At the LAK on r²SCAN geometries level, an O atom (bonded to 1 Ga and 2 Zn; to 1 In, 1 Ga and 1 Zn without the defect; 3.16 Å from the defect) at an O vacancy holding one H (charge -1; as H on metal; the missing O was bonded to 2 In and 1 Ga; nearest metals Ga at 1.9 Å, In at 2.0 Å, In at 3.1 Å, Zn at 3.1 Å and In at 3.8 Å) in amorphous InGaZnO$_4$ with a low mass density of 4.75 g cm⁻³ (remark: such values missed their lab check; a learned potential made the glass; it may ionize in a larger cell; metals trap two of the electrons, and in HSE06 such forms are almost never as stable as charge +1) shows a quadrupole coupling C_Q of ¹⁷O of 3.73 MHz.